First-principles data

[r²SCAN ΔSCF on r²SCAN+rVV10 geometries] fluorinated ZnO(10-10) (wurtzite) with F at 11.9 per nm², surface Zn atom (bonded to 2 O and 2 F, and to Cl of the adsorbate; 2.6 Å below the adsorbate-free surface's top heavy atom) beside reacted TiCl4 (split into Cl3Ti (on F, O and Zn) and Cl (on Zn)), surface coverage 0.75 nm⁻² (remark: its lab check passed, but had no case like this; the surface is metastable, as it has a lower form; its calibration, in a metal, may not carry over; other products may be lower): Zn 2p3/2 BE (vs. E_vac of the adsorbate-free surface, one-point calibration to experiment) = 1028.73 eV